Calculated properties

With r2SCAN, we obtain for Sr2Au2Al (space group Fdd2) a field gradient Vzz (Sr) of -4.68 ×10²¹ V/m², a field gradient's asymmetry (Sr) of 0.84, a quadrupole coupling size (Sr) of 34.5 MHz, a highest NQR line (Sr) of 5.40 MHz, a field gradient Vzz (Al) of -1.44 ×10²¹ V/m² and a field gradient's asymmetry (Al) of 0.95.